1. hydroxylated monoclinic HfO2(-111), with 2.3 terminal OH, 2.3 bridging OH and 2.3 H2O per nm², surface Hf atom (bonded to 6 O, and to N of the adsorbate; 1.9 Å below the adsorbate-free surface's top heavy atom) beside the adsorbed product of the step O-H* + Sn(NMe2)4 → O-Sn(NMe2)3* + HNMe2, coverage 0.76 per nm²: r2SCAN+rVV10 (remark: the product may have lower forms) shortest bond length Hf-O 2.05 Å, longest bond length Hf-O 2.21 Å, bond length Hf-N (to the adsorbate) 2.43 Å